* NbWO5 (P4/n): r²SCAN+U lowest optical phonon frequency at Γ 81 cm-1
* Cs3NdSb2O6 (P-3m1): PBEsol, with HSE06's band energies weighted electron mobility μ(m*_DOS/me)^(3/2) 27 cm²/(V s), electron mobility along [001] (tetragonal) or [0001] (trigonal or hexagonal) 1 cm²/(V s)
* NaCdSb (Pbca), (001) surface: r2SCAN meta-GGA ionization potential 3.02 eV
* ZrTe2S (P21/m): r²SCAN+D4 ρ 5.61 g/cm^3, energy relative to competing phases 56 meV/atom, DOS at the Fermi level 0.17 per eV per atom
* CaPbLuTaO6 (P21): r2SCAN meta-GGA net magnetization 0.00 μ_B/atom
* WSeS (P-6m2), temperature: 300: Boltzmann equation in r²SCAN+rVV10 orientation-averaged phonon thermal conductivity at 300 K from r²SCAN Boltzmann transport calculations 72.93 W/(m·K), lowest directional κL at 300 K (r2SCAN, phonon BTE) 1.57 W/(m·K), ratio of the largest to the smallest principal lattice thermal conductivity at 300 K in r2SCAN with van der Waals interactions 69.1, mean phonon Γ/ω (r2SCAN+vdW, 300 K) 0.2 %, off-diagonal fraction κOD/κL at 300 K (BTE, r2SCAN) 0.02 %
* Be2PH (R-3m), element: P: an NMR calculation (GIPAW in r²SCAN-L, calibrated on measured shifts) ³¹P chemical shift -499 ppm
* Na2SbAsSe4 (C2): r²SCAN+rVV10 bulk modulus B0 26 GPa
* MoTc2Si (P42/mmc): r2SCAN meta-GGA ΔEf -0.21 eV/atom
* trirutile magnesium tantalate: DD-r²SCANH with spin-orbit coupling energy by which the lowest direct gap exceeds the band gap with the DD-r2SCANH functional 0.04 eV
* Cs2Lu4Ga4Hf4O21 (P3): r²SCANh, of the electrons alone, at long wavelengths optical index n 1.775, linear birefringence 0.234
* ScNiAs (F-43m): r2SCAN meta-GGA net magnetization 0.00 μ_B/atom
* TiAuIn (F-43m): r2SCAN meta-GGA ΔEf -0.38 eV/atom
* GdMoO4 (C2/c): r²SCAN+U ρ 6.99 g/cm^3
* LaInTe (P4/nmm), (102) surface: r²SCAN+rVV10 work function 4.17 eV
* AlSbO4 (aluminum antimonate) (Pbcn): r2SCAN meta-GGA bulk modulus B0 238 GPa
* Lu3Cu6ScIn2O12 (C2/m): r²SCAN+U ρ 6.81 g/cm^3, energy relative to competing phases 28 meV/atom
* Pd8Zn9 (Immm): r2SCAN meta-GGA bulk modulus B0 157 GPa
* LiCuFeSnS4 (I-4), gap: HSE06, wavelength: 193, period: 100, width: 30, height: 150: r²SCAN+U with the gap of HSE06, with independent particles refractive index n of the film at 193 nm 2.33, imaginary refractive index k of the film at 193 nm 0.99
* (110)-oriented cubic BTO surface (Pm-3m): r2SCAN meta-GGA E_surf 1.17 J m-2
* CePd6O8 (Fm-3m), temperature: 300: Boltzmann equation in r²SCAN r²SCAN-calculated mean κph at 300 K 34.2 W/(m·K), lowest directional κL at 300 K (r2SCAN, phonon BTE) 34.15 W/(m·K), r2SCAN Boltzmann-transport lattice thermal conductivity anisotropy (highest/lowest direction) at 300 K 1.00, mean relative phonon linewidth at 300 K (BTE, r2SCAN) 0.27 %, off-diagonal fraction κOD/κL at 300 K (BTE, r2SCAN) 0.82 %
* PbBiZrNbO7 (P41): r²SCANh calculated min. direct gap 3.64 eV, calculated fundamental gap including spin–orbit effects 3.44 eV, ρ 7.45 g/cm^3, energy relative to competing phases 28 meV/atom
* ordered Sn0.5Ge0.5Te (R3m), temperature: 600, bands: hse06, carriers: holes, doping: 19: r²SCAN's bands fitted to HSE06's (with spin-orbit coupling) bandgap of the input band structure (HSE06 with SOC) 0.45 eV
* Au2GaSb (P-6m2): r2SCAN meta-GGA bulk modulus B0 91 GPa
* CsReO4 (cesium perrhenate) (Cmc21): PBE0 ΔEf -1.89 eV/atom [observed: CsReO4 (Pnma): formation enthalpy -1076 kJ/mol (298 K)]
* BaZn2O3 (Immm): r2SCAN meta-GGA aa component of the lattice thermal conductivity tensor at 300 K (BTE with r2SCAN force constants) 4.31 W/(m·K), lattice thermal conductivity along the b axis at 300 K (BTE, r2SCAN) 3.98 W/(m·K), c-axis κ_lat at 300 K from first-principles Boltzmann transport (r²SCAN) 3.93 W/(m·K), κ-weighted median phonon MFP (r2SCAN, BTE, 300 K) 19.1 nm, lattice contribution to the thermal conductivity at 300 K (directional average, single isotope per element, r2SCAN + BTE) 4.10 W/(m·K), four-phonon (4ph) share of scattering among the phonons responsible for heat transport at 300 K from the Peierls–Boltzmann equation in r2SCAN 7.8 %
* AlNOF4 (Pc): r²SCAN+rVV10 bulk modulus B0 53 GPa
* NiSnO3 (nickel stannate) (R-3), (10-14) surface: r²SCAN+rVV10 E_surf 1.46 J m-2
* ordered Ga0.5Al0.5P (Cm): r2SCAN meta-GGA net magnetization 0.00 μ_B/atom
* bismoclite (bismuth chloride oxide), temperature: 300, mass of: Cl, mass: 126.9: Boltzmann equation in r²SCAN+rVV10, with Cl's mass set to 126.9 off-diagonal share of the phonon thermal conductivity at 300 K from r2SCAN Boltzmann transport with one atomic species assigned a different mass 4.00 %, relative weight of four-phonon processes in the scattering of heat-conducting phonons at 300 K after changing the mass of one atomic species (r2SCAN Boltzmann transport) 16.0 %, mean free path Λ50 at which the normalized cumulative κ_lat reaches 0.5 (r²SCAN BTE, one element's mass modified, T = 300 K) 22.2 nm, lattice thermal conductivity along the a axis at 300 K from the Boltzmann transport equation in r2SCAN with the atomic mass of one element changed 5.25 W/(m·K), phonon thermal conductivity along the b axis at T = 300 K from r²SCAN Boltzmann transport calculations with the mass of one atomic species modified 5.25 W/(m·K), c-axis lattice thermal conductivity at 300 K from the Boltzmann transport equation in r2SCAN with the atomic mass of one element altered 1.16 W/(m·K)
* La3YIn4Bi4Sb4 (Pm): r²SCAN+rVV10 G 33 GPa, Young's modulus E 82 GPa
* Cu7Zn2Al (Cmmm), spin-orbit: if heavy: r2SCAN meta-GGA phonon-limited resistivity at 300 K along the most conductive direction (r2SCAN, with any spin-orbit correction) 3.86 micro-ohm cm, ratio of worst-direction to best-direction resistivity in r2SCAN, after any SOC correction 1.09, Ziman resistivity ρe-ph at T = 77 K (r²SCAN plus SOC correction, if any) 0.67 micro-ohm cm, relative increase in electron-phonon resistivity with temperature at 300 K in r²SCAN (spin-orbit correction included, if any) 0.360 % per K, Drude relaxation time at 300 K (r2SCAN, with any spin-orbit correction) 16.0 fs, plasma frequency (r2SCAN, with any SOC correction) 8.68 eV